Simulation summary

## otherwise H-covered Si(001)-2×1, reaction C2H2(g) → C2H2* (addition to dangling bonds; one C atom bonds to each site) at the two atoms of one dimer (bare Ge and bare Ge), 2.36 nm² cell
r2SCAN+rVV10 results
bond length d_C–Ge in the reaction product (shorter of two new bonds): 1.98 Å
product C–Ge distance for the longer of the two bonds formed in the reaction: 1.98 Å